Computed values

Formula, Space group, Theory, Result
Ba3PtSb2, Pnma, r2SCAN+rVV10, "electrons per atom (filled shells, Ba 5p) 6.0; band centre from the valence band top (filled shells, Ba 5p) -13.82 eV; electrons per atom (filled shells, Pt 5d) 9.4; band centre from the valence band top (filled shells, Pt 5d) -2.64 eV; electrons per atom (filled shells, Sb 5s) 1.8; band centre from the valence band top (filled shells, Sb 5s) -8.78 eV"
GaMo4Se8, Imm2, r²SCAN, "electrons per atom (filled shells, Ga 4s) 1.1; electrons per atom (filled shells, Ga 4p) 1.7; electrons per atom (filled shells, Mo 4d) 5.2; electrons per atom (filled shells, Se 4p) 4.3"
Zr4AgN2, Cmcm, r²SCAN, "electrons per atom (filled shells, Zr 4d) 2.8; band centre from the Fermi level (filled shells, Zr 4d) -2.30 eV; electrons per atom (filled shells, Ag 4d) 9.6; band centre from the Fermi level (filled shells, Ag 4d) -5.62 eV; electrons per atom (filled shells, N 2p) 4.1; band centre from the Fermi level (filled shells, N 2p) -4.67 eV"
tetragonal LaMg₂GeSi, I4mm, r²SCAN, colour CIELAB (L*) 77; colour CIELAB (a*) -1; colour CIELAB (b*) 4; colour CIELAB (C*) 4
cubic Hf(BH₄)₄, P4̄3m, r2SCAN+rVV10, bulk over shear modulus 1.59; longitudinal sound speed 2.69 km/s; transverse sound speed 1.58 km/s; mean sound speed 1.75 km/s; Debye temperature 250 K; minimum lattice thermal conductivity 0.75 W/(m K)
monoclinic Rb₃K₂ReO₆, C2/m, HSE, theoretical least direct gap 3.77 eV; theoretical band gap with spin-orbit coupling 3.68 eV; theoretical least direct gap with spin-orbit coupling 3.70 eV
monoclinic CsTlCuCl₆, C2, r2SCAN+rVV10, hole mass (along b) 2.1 m_e; hole mass (at 7° from [101]) 9.0 m_e; hole mass (along [10−1]) 36 m_e
Pr2Ta3O8Se2, Pnnm, r²SCAN, mean Bader basin volume (Pr) 17.0 Å³; mean Bader basin volume (Ta) 10.6 Å³; mean Bader basin volume (O) 13.0 Å³; mean Bader basin volume (Se) 28.2 Å³
cubic ordered Hf₀.₅Zr₀.₅W₂, F4̄3m, r²SCAN, interband ε2 (0.5 eV) 15; interband ε2 (0.75 eV) 21; interband ε2 (1 eV) 29; interband ε2 (1.25 eV) 30; interband ε2 (1.5 eV) 32; interband ε2 (2 eV) 31
Ta6C5, C2/m, r²SCAN, theoretical band gap 0.0 eV
monoclinic Ba₂Pt₆SiSb, C2/m, r²SCAN, resistivity times mean free path along worst axis 40.7 ×10⁻¹⁶ Ω m²
ScZrNi2, Amm2, r²SCAN, bulk modulus 123 GPa